1. orthorhombic Ni3W4Ti2B6 [Immm]: DFT-r2SCAN rigidity modulus 212.4 GPa, modulus of elasticity 517 GPa
2. hexagonal Co4YB [P6/mmm], spin-paired calculation: DFT-r2SCAN rigidity modulus 79 GPa, modulus of elasticity 208 GPa
3. orthorhombic Re4W2C3 [Pbcn]: DFT-r2SCAN rigidity modulus 130 GPa, modulus of elasticity 348 GPa
4. tetragonal Mo2EuSi2C [P4/mmm]: DFT-r2SCAN rigidity modulus 101.7 GPa, modulus of elasticity 253 GPa
5. hexagonal VTi4S5 [P-6m2]: DFT-r2SCAN rigidity modulus 102 GPa, modulus of elasticity 242 GPa
6. orthorhombic SnAlAgS4 [Imma]: DFT-r2SCAN rigidity modulus 30 GPa, modulus of elasticity 80 GPa
7. hexagonal ordered RbMo3Se1.5S1.5 [P-6]: r2SCAN+rVV10 rigidity modulus 22 GPa, modulus of elasticity 56 GPa
8. LuCoIn5 [P4/mmm]: DFT-r2SCAN rigidity modulus 38.3 GPa, modulus of elasticity 99 GPa